Computed values

According to r2SCAN, an O atom (bonded to 1 In, 1 Ga and 1 Zn; 2.56 Å from the defect) at an O vacancy with one H 3.1 Å away (charge -1; as H on metal; the missing O was bonded to 1 In, 2 Ga and 1 Zn; the metals nearest to the vacant site are Zn at 1.6 Å, In at 2.0 Å, Ga at 2.3 Å, In at 3.2 Å and Ga at 3.4 Å) in reduced-density amorphous InGaZnO4 (ρ = 5.24 g cm⁻³) (remark: not checked against measurements; a learned potential made the glass; it may ionize in a larger cell; metals trap two of the electrons, and in HSE06 such forms are almost never as stable as charge +1; without the cell's charged background, about 0.2 eV higher per unit of positive charge; with the core hole its sign may differ) has an initial-state ΔBE(O 1s) vs. the O mean in the defect-free film of -0.07 eV and an O 1s BE shift (initial state only, same atom, defective minus pristine) of 0.45 eV.
At the r2SCAN level, an O atom (bonded to 3 Ga; 3.87 Å from the defect) at interstitial H (charge +1; as a hydroxyl; nearest metals Ga at 2.2 Å, Ga at 2.4 Å, Ga at 2.6 Å, Ga at 3.1 Å and Zn at 3.3 Å) in amorphous oxide of Ga and Zn in the atomic ratio 2:1 (remark: not checked against measurements; a learned potential made the glass; without the cell's charged background, about 0.2 eV higher per unit of positive charge; with the core hole its sign may differ) shows an initial-state ΔBE(O 1s) vs. the O mean in the defect-free film of 0.19 eV and an O 1s BE shift (initial state only, same atom, defective minus pristine) of -0.01 eV.
According to r2SCAN, an O atom (bonded to 4 In; 3.46 Å from the defect) at an O vacancy holding two H (charge +2; as one H on metal and a hydroxyl; the missing O was bonded to 2 In and 1 Zn; nearest metals Zn at 1.8 Å, In at 2.2 Å, In at 2.5 Å, In at 3.4 Å and In at 3.4 Å) in amorphous oxide of In and Zn in the atomic ratio 5:1 (remark: not checked against measurements; a learned potential made the glass; without the cell's charged background, about 0.2 eV higher per unit of positive charge; with the core hole its sign may differ) has an initial-state ΔBE(O 1s) vs. the O mean in the defect-free film of -0.16 eV and an O 1s BE shift (initial state only, same atom, defective minus pristine) of -0.05 eV.
At the r2SCAN level, an O atom (bonded to 1 In and 3 Zn; 3.09 Å from the defect) at two interstitial H from a split H2 (charge 0; as one H on metal and a hydroxyl; the metals nearest to either H are Zn at 1.7 Å, Zn at 1.7 Å, Zn at 2.3 Å, Zn at 2.4 Å and Zn at 2.6 Å) in amorphous oxide of In and Zn in the atomic ratio 1:5 (remark: not checked against measurements; a learned potential made the glass; with the core hole its sign may differ) shows an initial-state ΔBE(O 1s) vs. the O mean in the defect-free film of -0.17 eV and an O 1s BE shift (initial state only, same atom, defective minus pristine) of -0.30 eV.